{"formula": "Li8Ba3Sr3Si4N12", "sg": "P2", "xc": "r2SCAN+rVV10", "formation energy from the elements [eV/atom]": -1.08}
{"formula": "LiSr5GdMg5O12", "sg": "P21/m", "xc": "HSEsol", "remark": "the magnetic order is undecided", "maximum on-site magnetic moment [μB]": 6.88, "μ_0M_s [T]": 0.27, "ferromagnetic stabilization energy relative to the lowest competing magnetic order [meV per magnetic atom]": 0.0}
{"formula": "InGaSb2", "sg": "I-42d", "lab value": "Ga0.5In0.5Sb (alloy, F-43m): band gap 0.34 eV", "xc": "HSE06+D3", "calculated E_g (direct) [eV]": 0.83, "calculated fundamental gap including spin–orbit effects [eV]": 0.58, "calculated density [g/cm3]": 5.86, "signed distance to the hull of all other phases (positive above) [meV atom⁻¹]": 6}
{"formula": "In2Ti4O9", "sg": "P-1", "xc": "a learned potential, on slabs that it relaxed and DFT didn't", "average surface energy of the equilibrium crystal shape from slabs relaxed with a machine-learned potential rather than DFT [J m-2]": 0.41, "relative area of the predominant {hkl} family on the equilibrium crystal shape (ECS), from MLIP-optimized slabs without DFT reoptimization [%]": 62, "equilibrium crystal shape (ECS) flatness (slabs relaxed by ML potential, not DFT)": 3.44, "elongation of the Wulff construction from slabs optimized with a machine learning interatomic potential but not with DFT": 1.08, "sphericity Ψ of the Wulff construction from slabs optimized with a machine-learned interatomic potential and not with DFT": 0.68}